First-principles data

* amorphous SrTiO3, reaction Sr-O + HCl → Sr-Cl + H-O of one molecule with one Sr-O bond, at one 2.44 Å bond picked for a low product, with the attacked Sr bonded to 7 O, and the leaving O to 1 Ti and 3 Sr at angles of 100°, 105° and 111° to the bond, in the product: r2SCAN+rVV10 (remark: a learned potential made the glass; other bonds change too; the molecule splits at another bond first; the attacked bond doesn't fully break) distance of the departing oxygen atom from the attacked strontium atom 2.51 Å, interatomic distance from the attacked Sr center to the Cl of the reacting molecule 2.97 Å, interatomic distance between the reacting molecule's Cl and the migrating H 5.96 Å, distance between the leaving O and the transferred H 0.97 Å